Simulation summary

amorphous mixed oxide of indium, gallium and zinc in the atomic proportions 3:1:1, In atom (bonded to 5 O; 3.82 Å from the defect) at interstitial H (charge -1; as H on metal; nearest metals Zn at 1.6 Å, In at 2.3 Å, In at 2.6 Å, Zn at 3.7 Å and Ga at 3.7 Å); LAK on r2SCAN geometries (remark: such values missed their lab check, which had only other elements; a learned potential made the glass; usually not the lowest form at this charge; includes a lasting rearrangement of the glass); QCC C_Q for In-115 -196 MHz